Calculated properties

tetragonal ZrSnGeSiO8 (I-4, tetragonal) by PBEsol → formation energy referenced to the I-4 phases of Zr2GeSiO8 and Sn2GeSiO8 -6.073 meV/atom